First-principles data

With r2SCAN meta-GGA, we obtain for TaNb$_{3}$ (space group Fm$\bar{3}$m, no. 225) (remark: doubtful: it includes the strain energy of another functional's geometry) a mixing energy relative to Ta and Nb in the Im$\bar{3}$m structure of -0.851 meV per atom. With optB88-vdW, we obtain for TaNb (space group Pm-3m) (remark: doubtful: it includes the strain energy of another functional's geometry) a mixing energy relative to Ta and Nb in the Im$\bar{3}$m structure of -3.090 meV per atom.